Formula & Symmetry & Functional & B$_{0}$ [GPa] \\
\hline
potassium titanium molybdenum sulfide (KTi3Mo10S26) & #6 & r²SCAN & 25 \\
CaMnSbO$_{7}$ & P$\bar{3}$ & r2SCAN+U+rVV10 & 44 \\
Ag4HgCdGe2S8 & P-4 & r²SCAN & 60 \\
Sc$_{2}$Mg$_{2}$Zr$_{2}$Nb$_{4}$NiAl$_{9}$ & R$\bar{3}$m & r²SCAN & 117 \\
Cs18Ti4O17 & P-1 & r²SCAN & 26 \\
YIn$_{3}$S$_{6}$ & P2$_{1}$/m & r²SCAN & 71 \\
ordered Mg$_{0.5}$Zn$_{0.5}$Te & Pna2$_{1}$ & r²SCAN & 43 \\
V$_{2}$Mo$_{2}$O$_{11}$ & Pmmn & r2SCAN+rVV10 & 65 \\
TaCo & Pm$\bar{3}$m & r²SCAN & 221 \\
LiGdHg10Se4S8 & Pc & r2SCAN+rVV10 & 51 \\
InAsSe$_{3}$ & P2$_{1}$/m & r2SCAN+rVV10 & 36 \\
Sc$_{4}$Ta$_{2}$C$_{5}$ & P$\bar{3}$m1 & r²SCAN & 166 \\
ThPtPb & F$\bar{4}$3m & r2SCAN+rVV10 & 114 \\
Ni$_{13}$RuO$_{14}$ & R$\bar{3}$ & r2SCAN+U & 214 \\
Mo$_{3}$Co$_{2}$Si$_{3}$ & Pm & r²SCAN & 265 \\
CuBe$_{4}$AlO$_{6}$ & P6$_{3}$/mmc & r2SCAN+U & 211 \\
CaFe2Sb2(PO4)5(SO4) & P1 & r2SCAN+U & 64 \\
ordered Sb$_{2}$Te$_{0.5}$Se$_{2.5}$ & Pmn2$_{1}$ & r2SCAN+rVV10 & 27 \\
2H-LiTaS$_{2}$ & - & r2SCAN+rVV10 & 92 \\
PdPtSi & I$\bar{4}$m2 & r²SCAN & 201 \\
Li$_{12}$Fe$_{16}$SiO$_{32}$ & P$\bar{4}$3m & r2SCAN+U & 129 \\
RbAuSe & Cmcm & r2SCAN+rVV10 & 19 \\
Zn$_{6}$As$_{3}$Br$_{2}$Cl & Pbam & r2SCAN+rVV10 & 36 \\
Li$_{4}$TaNb$_{3}$O$_{12}$ & R3 & r²SCAN & 121 \\
ThUO$_{4}$ & P4/mmm & r²SCAN & 204 \\
Pd$_{3}$B & Pnma & r²SCAN & 191 \\
Li2Mg30Zn8O39 & P4/mmm & r²SCAN & 160 \\
Zr$_{2}$Cu$_{2}$GeSi & Cmcm & r²SCAN & 146 \\
Li2H4SeO6 & C2/m & r2SCAN+D4 & 57 \\
SrIn$_{2}$Se$_{4}$ & Pnma & r2SCAN+rVV10 & 62 \\
K$_{2}$MgAu$_{9}$ & Pmm2 & GGA-PBEsol & 91 \\
CsAlMo$_{2}$O$_{8}$ & P$\bar{3}$m1 & r2SCAN+rVV10 & 42 \\